With rev-vdW-DF2, we obtain for BCl$_3$/β-Mo$_2$N(001) (clean surface) (non-dissociative adsorption, θ = 0.69 nm⁻²) (remark: the surface is metastable, as it has a lower form; at best metastable, as a reacted form is lower in r2SCAN+rVV10) a minimum B-Mo distance between adsorbate B and surface Mo of 2.25 Å.
With vdW-DF2, we obtain for BCl$_3$ adsorbate on the clean (110) surface of molybdenum (non-dissociative adsorption, θ = 0.89 nm⁻²) (remark: at best metastable, as a reacted form is lower in r2SCAN+rVV10) a minimum B-Mo distance between adsorbate B and surface Mo of 2.41 Å.